Computed values

## C1 Mo1 in P-6m2, hexagonal, Bi solute, chemical-potential range limited by precipitation of the pure elements or by vacancies forming spontaneously, without other compounds as competing phases
PBEsol on r2SCAN geometries results
remark: the same calculation in r2SCAN missed its lab check; this route is in doubt
Q (V_Mo mechanism, equilibrium, Mo-rich, from the most stable site): 8.66 eV
equilibrium Ea for Mo-vacancy-assisted diffusion from the ground-state site, C-rich: 8.21 eV

## Al1 Mo3 in Pm-3n, cubic, Cr solute, chemical-potential range limited by precipitation of the pure elements or by vacancies forming spontaneously, without other compounds as competing phases
optB86b-vdW on r2SCAN geometries results
remark: the same calculation in r2SCAN missed its lab check; this route is in doubt
Q (V_Mo mechanism, equilibrium, Mo-rich, from the most stable site): 6.17 eV
equilibrium Ea for Mo-vacancy-assisted diffusion from the ground-state site, Al-rich: 5.87 eV